B2GP-PLYP-D3(BJ)//ωB97X-D3(BJ) gives the gas-phase dissociative ionization e⁻ + SnEt3Cl → SnEt2Cl + C2H5⁺ + 2 e⁻ (remark: not checked against measurements) a thermochemical threshold energy at 0 K of 10.79 eV.